We ran DFT-r2SCAN on tetragonal (P42/nmc) ZrO2 with Si on 6.25% of the cation sites (clamped to the polar phase's (001) plane at 0% biaxial strain, in its own lowest orientation, one quasi-random Zr30Si2O64 cell) (remark: the same calculation in r2SCAN+rVV10 missed its lab check; the tetragonal cell is distorted, and is tetragonal only on average) and found that its direction-averaged clamped-strain static permittivity is 40.4, its clamped out-of-plane static dielectric constant with the c axis lying in the film plane is 46.8, its ε$_{min}$^S (static, smallest principal value) is 19.4, its ε$_{2}$^S (static, ε$_{1}$^S ≤ ε$_{2}$^S ≤ ε$_{3}$^S, principal values) is 34.4 and its highest principal component of the static clamped-strain permittivity is 67.3.
We ran rev-vdW-DF2 on the transition state for H diffusion into Al/Rh-terminated RhAl(110) (1.3 hydrogen atoms nm⁻², on the path linking the energetically preferred surface and subsurface (to 2.15 Å depth) positions) and found that its maximum relaxation distance of any host atom is 0.27 Å and its elastic strain energy stored in the host lattice is 0.33 eV.
When the reaction SiCl(SH)(g) → Si(SH)(g) + Cl(g) is calculated with r2SCAN-D4//ωB97X-D3(BJ) (remark: not checked against measurements), the bond cleavage energy at 0 K is 4.30 eV.
We ran PBEsol ΔSCF on r2SCAN+rVV10 geometries on an N atom (bonded to 3 F, and to Ir of the surface) of intact adsorbed NF3 on (2×2)-O_fcc/Ir(111) at θ_O = 0.25 (adsorbate coverage of 0.98 per nm²) (remark: its lab check passed, but had no case like this; at best metastable, as a reacted form is lower) and found that its N 1s core-electron binding energy (CEBE) from E$_{F}$ on a scale anchored to one measured line is 405.09 eV.
When gaseous SiH3(SH) (name: (sulfanyl)silane) is calculated with PBE0-D3(BJ)//ωB97X-D3(BJ) (remark: not checked against measurements; the ion is at best metastable), the adiabatic electron affinity is -0.40 eV and the E(neutral) − E(anion) at the anion's equilibrium geometry is 1.22 eV.
When an In atom (bonded to 5 O at 2.05 to 2.57 Å) in amorphous phase of In-Ga-Zn-O with 2:2:1 cation stoichiometry (quenched structure 2, no defects) is calculated with HSE06 on r2SCAN geometries (remark: such values missed their lab check, which had only other elements; a learned potential made the glass), the ¹¹⁵In quadrupolar coupling constant C_Q is 270 MHz.
We ran DD-PBE0 on r2SCAN+rVV10 geometries on a (110)-stacked superlattice of perovskite-structured SrTiO$_{3}$ and LaAlO$_{3}$ (1 and 1 cation planes in turn, stress-free, space group Pmma) (remark: not checked against measurements) and found that its computed band gap is 4.36 eV.
When SH at an tellurium site in freestanding monolayer 2H-MoTe$_{2}$ is calculated with rev-vdW-DF2 (remark: such values missed their lab check), the (+/0) CTL above the VBM is 0.76 eV, the (+/0) CTL below the CBM is 0.34 eV, the position of the +1/0 defect transition level relative to E$_{vac}$ is -4.32 eV, the (0/-) CTL above the VBM is 1.31 eV, the (0/-) CTL below the CBM is -0.20 eV and the position of the 0/-1 defect transition level relative to E$_{vac}$ is -3.77 eV.